a-InGaZnO4 at a low density of 4.75 g/cm³, In atom (neighbours O at 2.08, 2.20, 2.25 and 2.30 Å; nearest metal Ga at 2.91 Å; 2.83 Å from the defect) with the most spin in its sphere at an O vacancy holding one H (charge 0; as H on metal; the missing O was bonded to 1 In, 1 Ga and 1 Zn; nearest metals Zn at 1.7 Å, Ga at 1.9 Å, In at 2.8 Å, Ga at 3.2 Å and Zn at 3.7 Å) by LAK on r2SCAN geometries (remark: not checked against measurements; a learned potential made the glass; it may ionize in a larger cell; the isotropic part lacks core polarization; this form is never the stable one in HSE06) => isotropic ¹¹⁵In hyperfine coupling 4222 MHz, principal ¹¹⁵In hyperfine value (smallest in size) 4151 MHz, principal ¹¹⁵In hyperfine value (middle in size) 4158 MHz, principal ¹¹⁵In hyperfine value (largest in size) 4358 MHz